Calculated properties

bare W(110) slab, bis(ethylbenzene)molybdenum adsorbed, A = 1.13 nm² per cell by r²SCAN+rVV10 (remark: a lower, reacted state exists; crowded by its periodic images; the adsorbed molecule has a nearly broken bond) => Δμz of the cell on adsorption, with z along the outward normal and positive meaning positive end outward 1.14 e Å, adsorbate-induced work function shift -1.83 eV, zero-point energy correction to the adsorption energy -0.21 eV, entropy of adsorption in the harmonic approximation at 250 °C and 1 bar -193 J/(mol K)
RhF5 adsorbed on Si-terminated MnP-type RhSi(011) (axes b < a < c) by detailed balance with unit sticking on r²SCAN+rVV10//rev-vdW-DF2 (remark: the same calculation in rev-vdW-DF2 missed its lab check on binding energies) => log10 k_des (s⁻¹) at 200 °C -59.9, log10 k_des (s⁻¹) at 300 °C -46.4, log10 k_des (s⁻¹) at 400 °C -36.9
free-standing HfO₂ slab (parent phase: polar orthorhombic Pca21, orientation: (100), cation layers: 8), unpassivated film, lattice optimized in the film plane, pre-relaxation areas, c is the polar axis by r²SCAN+rVV10 (remark: not checked against measurements) => mid-film polar off-centering as a proportion of bulk, measured along the bulk off-centering direction 91 %, abs. IP polar displacement, cations vs. anions, film center 0.261 Å, magnitude of the out-of-plane cation–anion polar displacement at the film center 0.000 Å
SiCl2CH3 adsorbed on Ni(111) by optB88-vdW//rev-vdW-DF2 (remark: the same calculation in rev-vdW-DF2 missed its lab check) => formation energy referenced to gas-phase CH₄, SiH₄, HCl and H₂ -2.93 eV
aqueous cleavage of the Si-Si bond of SiH3-SiH3 (a cluster model of silicon) by HF with H3O⁺, 3 additional explicit water molecules, 1 M preassociated etchant, direct pathway without adduct formation by r²SCAN-D4/SMD//B3LYP-D4 (remark: this method missed its lab check) => G(reactant complex) − G(separated reactants) at 25 °C 30.1 kJ mol⁻¹, G(TS) − G(separated reactants) at 25 °C for forming Si-F, breaking Si-Si and transferring 3 H 133.5 kJ mol⁻¹, ΔGPC relative to isolated reactants (T = 25 °C) -40.8 kJ mol⁻¹
gas-phase reaction WCl5(CO) → WCl5 + CO by a collision-limit estimate on PBE0-D3(BJ) (remark: not checked against measurements; spin-orbit coupling is treated only roughly) => log10(k∞,max/s⁻¹) at 200 °C 12.0, log10(k∞,max/s⁻¹) at 300 °C 12.9
antiferrodistortive STO, Al_Ti, charge 0, spin 1/2, about C1 symmetry, nucleus: O with 2 Ti at 1.91 to 2.04 Å and 2 Sr at 2.65 to 2.73 Å, 2.72 Å from the atom with the most spin by r²SCAN on HSE06 geometries (remark: this charge is never the stable one; some of the distortion may be the host's own) => eQV_zz/h at the ¹⁷O nucleus -1.32 MHz, Voronoi spin population of the atom 0.068 electrons
polar dissociation of an isolated BH(NH₂) molecule to BH⁺ and NH₂⁻ by electron impact by B2GP-PLYP-D3(BJ)//ωB97X-D3(BJ) (remark: not checked against measurements) => 0 K thermochemical limit for the reaction 13.99 eV
sodium interstitial in amorphous Si₃N₄, EF halfway between the valence and conduction band edges by r²SCAN+rVV10 on r²SCAN geometries (remark: not checked against measurements; a learned potential made the glass; the guest binds to a flaw of the glass in some cells) => lowest-energy charge state 1 e
In-Ga-Zn oxide (amorphous, 2:1:1 metal atomic ratio), In atom (with a share of the trapped electrons; neighbours O at 2.17, 2.21, 2.25 and 2.26 Å; nearest metal Ga at 2.75 Å; 1.69 Å from the defect) at an O vacancy (charge 0; the missing O was bonded to 1 In, 1 Ga and 1 Zn; nearest metals Ga at 1.5 Å, In at 1.7 Å, Zn at 2.0 Å, Ga at 3.1 Å and Zn at 3.5 Å) by LAK on r²SCAN geometries (remark: such values missed their lab check, which had only other elements; a learned potential made the glass) => QCC C_Q for In-115 243 MHz, EFG asymmetry parameter η 0.68
α-quartz SiO₂(0001) with a geminal silanol density of 9.7 nm⁻², surface O atom (bonded to H, and to O of the adsorbate; accepting an H bond from O, donating an H bond to O; 0.1 Å above the adsorbate-free surface's top heavy atom) beside reacted atomic O (turned into HO2 (with OH from the slab, on Si)), adsorbed at an areal density of 0.70/nm² by PBEsol ΔSCF on r²SCAN+rVV10 geometries (remark: its lab check passed, but had no case like this; other products may be lower; less sure, as electrons probably drifted into a level that the hole pulls down) => O 1s XPS peak position on a binding-energy scale zeroed at the adsorbate-free surface's vacuum level and calibrated with one measured line 539.46 eV, O 1s core-level shift with respect to the substrate line 1.48 eV
diffusion of the As interstitial or interstitialcy along the Σ7 (321)[-111] symmetric tilt grain boundary in diamond-cubic Si, charge 0 by DFT-HSE06 (remark: not checked against measurements) => migration energy along [1̄11] 2.37 eV, migration energy along [14̄5] 2.37 eV, migration barrier along the easiest direction, referenced to bulk 2.19 eV, migration barrier in the easiest direction minus the bulk's, plus the segregation energy -1.27 eV